Ga₂O₃ with an amorphous structure, Ga atom (bonded to 4 O; 3.43 Å from the defect) (the lower in coupling of 2 such) at an O vacancy with one H 2.4 Å away (charge -1; as H on metal; the missing O was bonded to 4 Ga; the metals nearest to the vacant site are Ga at 1.2 Å, Ga at 1.5 Å, Ga at 3.2 Å, Ga at 3.4 Å and Ga at 3.4 Å) by r2SCAN meta-GGA (remark: such values missed their lab check; a learned potential made the glass; metals trap two of the electrons) => ⁷¹Ga NMR quadrupolar coupling parameter C_Q -25.6 MHz, EFG asymmetry parameter η 0.51
amorphous oxide of Ga and Zn in the atomic ratio 2:1, Ga atom (bonded to 4 O at 1.80 to 1.90 Å), quenched, defect-free, sample ID 3 by r2SCAN meta-GGA (remark: such values missed their lab check; a learned potential made the glass) => ⁷¹Ga NMR quadrupolar coupling parameter C_Q 16.1 MHz, EFG asymmetry parameter η 0.39
amorphous oxide of Ga and Zn in the atomic ratio 5:1, Ga atom (bonded to 6 O; to 5 O without the defect; 2.31 Å from the defect) at interstitial H (charge +1; as a hydroxyl; nearest metals Ga at 2.3 Å, Zn at 2.3 Å, Ga at 2.6 Å, Ga at 2.7 Å and Ga at 2.8 Å) by r2SCAN meta-GGA (remark: such values missed their lab check; a learned potential made the glass; includes a lasting rearrangement of the glass) => ⁷¹Ga NMR quadrupolar coupling parameter C_Q 16.8 MHz, EFG asymmetry parameter η 0.55
amorphous In-Ga-Zn oxide (In:Ga:Zn = 1:3:6), Ga atom (bonded to 5 O; 3.73 Å from the defect) at an O vacancy with one H 4.0 Å away (charge -1; as H on metal; the missing O was bonded to 2 Ga and 2 Zn; the metals nearest to the vacant site are Ga at 1.3 Å, Zn at 1.8 Å, Zn at 2.0 Å, Zn at 3.1 Å and Ga at 3.6 Å) by LAK on r2SCAN geometries (remark: such values missed their lab check; a learned potential made the glass; metals trap two of the electrons, and in HSE06 such forms are almost never as stable as charge +1; includes a lasting rearrangement of the glass) => ⁷¹Ga NMR quadrupolar coupling parameter C_Q 8.3 MHz
amorphous 1:4:1 indium-gallium-zinc oxide, Ga atom (bonded to 5 O; 3.38 Å from the defect) at an O vacancy holding two H (charge +2; as one H on metal and a hydroxyl; the missing O was bonded to 1 In, 1 Ga and 2 Zn; nearest metals Zn at 1.9 Å, Zn at 2.0 Å, Ga at 2.2 Å, In at 2.4 Å and Ga at 3.5 Å) by HSE06 on r2SCAN geometries (remark: such values missed their lab check; a learned potential made the glass; the structure isn't a minimum in HSE06) => ⁷¹Ga NMR quadrupolar coupling parameter C_Q -15.7 MHz
amorphous oxide of In and Ga in the atomic ratio 1:5, Ga atom (bonded to 4 O; 3.87 Å from the defect) at an O vacancy holding one H (charge +1; as H on metal; the missing O was bonded to 3 Ga; nearest metals Ga at 1.5 Å, Ga at 1.9 Å, Ga at 3.4 Å, Ga at 3.6 Å and Ga at 3.6 Å) by LAK on r2SCAN geometries (remark: such values missed their lab check; a learned potential made the glass; includes a lasting rearrangement of the glass) => ⁷¹Ga NMR quadrupolar coupling parameter C_Q 21.8 MHz
amorphous oxide of In and Ga in the atomic ratio 1:2, Ga atom (bonded to 4 O; 3.87 Å from the defect) at an O vacancy (charge 0; the missing O was bonded to 3 In and 1 Ga; nearest metals Ga at 1.8 Å, In at 2.0 Å, In at 2.0 Å, In at 2.8 Å and In at 3.6 Å) by HSE06 on r2SCAN geometries (remark: such values missed their lab check; a learned potential made the glass) => ⁷¹Ga NMR quadrupolar coupling parameter C_Q -15.6 MHz
amorphous In-Ga-Zn oxide (In:Ga:Zn = 3:1:1), Ga atom (bonded to 6 O; 3.08 Å from the defect) at interstitial H (charge -1; as a hydroxyl; nearest metals Ga at 2.5 Å, In at 2.7 Å, Ga at 2.7 Å, In at 2.9 Å and Ga at 3.1 Å) by r2SCAN meta-GGA (remark: such values missed their lab check; a learned potential made the glass; it may ionize in a larger cell; metals trap two of the electrons, and in HSE06 such forms are almost never as stable as charge +1; includes a lasting rearrangement of the glass) => ⁷¹Ga NMR quadrupolar coupling parameter C_Q 10.0 MHz, EFG asymmetry parameter η 0.40
amorphous 2:3:1 indium-gallium-zinc oxide, Ga atom (bonded to 5 O; to 6 O without the defect; 2.70 Å from the defect) at interstitial H (charge -1; as a hydroxyl; nearest metals Ga at 2.4 Å, Ga at 2.5 Å, In at 2.6 Å, Ga at 2.7 Å and In at 2.9 Å) by r2SCAN meta-GGA (remark: such values missed their lab check; a learned potential made the glass; it may ionize in a larger cell; metals trap two of the electrons, and in HSE06 such forms are almost never as stable as charge +1) => ⁷¹Ga NMR quadrupolar coupling parameter C_Q 23.7 MHz, EFG asymmetry parameter η 0.85
amorphous 3:2:1 indium-gallium-zinc oxide, Ga atom (bonded to 4 O at 1.82 to 1.88 Å), quenched, defect-free, sample ID 7 by r2SCAN meta-GGA (remark: such values missed their lab check; a learned potential made the glass) => ⁷¹Ga NMR quadrupolar coupling parameter C_Q -20.8 MHz, EFG asymmetry parameter η 0.17
amorphous Ga-Zn oxide (Ga:Zn = 1:2), Ga atom (bonded to 4 O; 3.85 Å from the defect) at an O vacancy holding one H (charge -1; as H on metal; the missing O was bonded to 1 Ga and 2 Zn; nearest metals Zn at 1.4 Å, Ga at 1.6 Å, Zn at 2.3 Å, Zn at 3.2 Å and Zn at 3.3 Å) by HSE06 on r2SCAN geometries (remark: such values missed their lab check; a learned potential made the glass; metals trap two of the electrons, and in HSE06 such forms are almost never as stable as charge +1) => ⁷¹Ga NMR quadrupolar coupling parameter C_Q -11.4 MHz
amorphous oxide of Ga and Zn in the atomic ratio 1:1, Ga atom (bonded to 4 O at 1.82 to 1.90 Å) (the higher in coupling of 2 such), quenched, defect-free, sample ID 6 by r2SCAN meta-GGA (remark: such values missed their lab check; a learned potential made the glass) => ⁷¹Ga NMR quadrupolar coupling parameter C_Q 24.7 MHz, EFG asymmetry parameter η 0.55
amorphous 1:3:2 indium-gallium-zinc oxide, Ga atom (bonded to 6 O; 3.89 Å from the defect) at interstitial H (charge +1; as a hydroxyl; nearest metals Zn at 2.3 Å, In at 2.6 Å, Ga at 2.8 Å, Zn at 2.9 Å and Ga at 2.9 Å) by LAK on r2SCAN geometries (remark: such values missed their lab check; a learned potential made the glass; includes a lasting rearrangement of the glass) => ⁷¹Ga NMR quadrupolar coupling parameter C_Q 20.3 MHz
amorphous oxide of In and Ga in the atomic ratio 2:1, Ga atom (bonded to 5 O; 3.95 Å from the defect) at interstitial H (charge -1; as H on metal; nearest metals Ga at 1.7 Å, In at 1.9 Å, In at 2.9 Å, In at 3.2 Å and Ga at 3.6 Å) by HSE06 on r2SCAN geometries (remark: such values missed their lab check; a learned potential made the glass; usually not the lowest form at this charge) => ⁷¹Ga NMR quadrupolar coupling parameter C_Q 10.9 MHz
amorphous 1:1:2 indium-gallium-zinc oxide, Ga atom (bonded to 4 O; 3.18 Å from the defect) at interstitial H (charge +1; as a hydroxyl; nearest metals Zn at 2.3 Å, Zn at 2.4 Å, Ga at 2.8 Å, Zn at 3.1 Å and Ga at 3.2 Å) by HSE06 on r2SCAN geometries (remark: such values missed their lab check; a learned potential made the glass) => ⁷¹Ga NMR quadrupolar coupling parameter C_Q 20.9 MHz
amorphous oxide of In and Ga in the atomic ratio 1:1, Ga atom (bonded to 4 O; 1.66 Å from the defect) at an O vacancy with one H 4.3 Å away (charge -1; as H on metal; the missing O was bonded to 1 In and 2 Ga; the metals nearest to the vacant site are Ga at 1.6 Å, Ga at 1.7 Å, In at 1.8 Å, Ga at 2.7 Å and Ga at 4.2 Å) by HSE06 on r2SCAN geometries (remark: such values missed their lab check; a learned potential made the glass; metals trap two of the electrons, and in HSE06 such forms are almost never as stable as charge +1) => ⁷¹Ga NMR quadrupolar coupling parameter C_Q -15.0 MHz